DFT results

| Crystal | System | Method | Remark | Result |
|---|---|---|---|---|
| amorphous SiO2 | one CH4 molecule, at one cell's lowest site, centred 3.24 Å from the nearest atom of the undisturbed glass, closest contact H to O 2.65 Å | r²SCAN+rVV10 | not checked against measurements; a learned potential made the glass | solution energy (from the free gas, negative if bound) -0.34 eV; zero-point correction to the solution energy 0.04 eV |
| an extra La atom in phosphosilicate glass with one P to eight Si | charge +1, Fermi level at mid-gap, mean over cells' lowest sites | r²SCAN+rVV10 on r²SCAN geometries | not checked against measurements; the glass is a bond-switching model | solution energy (against bulk La) -3.46 eV; solution energy (against a free La atom) -7.67 eV |